Computed values

crystal & symmetry & system & functional & remark & substitution energy [eV] \\
\hline
rhombohedral LaCo & R-3m & Au substituting for Co, 1/14 substitution & r2SCAN meta-GGA & - & -1.11 \\
tetragonal BaZn$_2$Sb$_2$ & I4/mmm & S substituting for Sb, 1/10 substitution & SevenNet-0 (machine-learned potential) & - & -0.63 \\
thortveitite-type In$_2$Ge$_2$O$_7$ & C2/m & Se substituting for In, 1/6 substitution & HSE06 hybrid DFT & doubtful: a missing or small moment may come from starting with too little spin, or none & 6.79 \\
HfTi2NbN4 & Cmmm & Se substituting for N (next to 2 Hf, 2 Nb and 2 Ti), 1 in 16 & DFT (PBEsol) & doubtful: two programs disagree under PBEsol & 4.81 \\
trigonal InGa$_3$Te$_3$Se & P3m1 & Ge substituting for Ga (site 1 of 3), 1/12 substitution & r2SCAN+D3(BJ) & doubtful & 1.47 \\
MoSi5C6 & P3m1 & Sb substituting for Si (site 4 of 5), 1 in 20 & r2SCAN meta-GGA & - & 4.00 \\
Pt2Se3Te & P2/m & As substituting for Te, 1 in 4 & HSE06 hybrid DFT & doubtful: it includes the strain energy of another functional's geometry & 0.19 \\
tetragonal Ca$_6$Sn$_2$NF & I4/mmm & Sb substituting for Sn, 1/6 substitution & DFT (PBEsol) & - & -0.18 \\
rhombohedral SrBi$_2$Al$_2$O$_7$ & R32 & Ge substituting for Al, 1/8 substitution & r2SCAN meta-GGA & - & 4.97 \\
tetragonal Rb$_2$CrH$_5$ & P4/mmm & Co substituting for Cr, 1/4 substitution & rev-vdW-DF2 & not the ground state; doubtful: it includes the strain energy of another functional's geometry & -0.30 \\
famatinite Cu3SbS4 & I-42m & Bi substituting for Sb, 1 in 4 & r2SCAN+SOC & doubtful: it includes the strain energy of another functional's geometry & 0.46 \\
rhombohedral CsNbCl$_6$ & R-3m & Ta substituting for Nb, 1/4 substitution & PET-OMat-S (machine-learned potential) & - & -0.78 \\
cubic SrTiO3 & Pm-3m & La substituting for Sr, 1 in 8 & PET-OMat-S (machine-learned potential) & - & -1.36 \\
Zr4NiCu & I422 & Ta substituting for Zr, 1 in 16 & HSE06 hybrid DFT & doubtful: the cells may differ in a second way, such as a distortion that only some of them made, so their differences needn't come from the stated change & 0.39 \\
RbK4CuO2Se & P4/mmm & Ba substituting for Rb, 1 in 4 & DFT (PBEsol) & - & -0.70 \\
Ba3SrPt & R-3m & Ca substituting for Sr, 1 in 7 & DFT (PBEsol) & - & 0.09 \\